Calculated properties

magnesium interstitial in amorphous W2N, atom relaxed after insertion at the largest voids, unweighted mean over sites by PBEsol on r2SCAN geometries (remark: the same calculation in r2SCAN missed its lab check; a learned potential made the glass; the glass settled further at some sites; an estimate, as the glass settled further at some sites; single hops understate the barrier to diffusion) -> insertion energy at the transition state of the easiest hop, with respect to bulk Mg 1.60 eV
gaseous nOctSH, name: 1-octanethiol by binary-encounter-Bethe (BEB) theory on G0W0 levels//ωB97X-D3(BJ) (remark: not checked against measurements) -> electron collisional ionisation rate coefficient in a Maxwellian plasma with kT_e = 2 eV 6e-16 m³/s, electron collisional ionisation rate coefficient in a Maxwellian plasma with kT_e = 3 eV 5.2e-15 m³/s, electron collisional ionisation rate coefficient in a Maxwellian plasma with kT_e = 5 eV 3.6e-14 m³/s, electron collisional ionisation rate coefficient in a Maxwellian plasma with kT_e = 10 eV 1.9e-13 m³/s
otherwise clean Ge(001)-2×1, reaction Si2H5* → SiH(SiH3)* + H* (decomposition of an adsorbed fragment; the group's H moves to a surface Ge atom that is bonded to its site, and its Si atom bonds to a surface Ge atom that is bonded to its site) at neighbouring atoms of two dimers in one row (Ge-Si2H5 and Ge-H), 2.56 nm² cell by RPBE//r2SCAN+rVV10 (remark: not checked against measurements; a state with two lone dangling bonds may have a lower, spin-polarized form) -> energy change of the reaction 0.26 eV
antipolar Pbca-HfO2 with 6.25% of the host cations replaced by neodymium and 1.56% of the oxygen sites left vacant to compensate, epitaxially strained to the (111) plane of the polar phase at +2% biaxial strain, in its own lowest-energy orientation, single Hf30Nd2O63 SQS by r2SCAN+rVV10 -> effective CN of Nd 7.1, average bond length of Nd 2.390 Å, effective CN of Hf 6.6, average bond length of Hf 2.139 Å, effective CN of O 3.3, average bond length of O 2.145 Å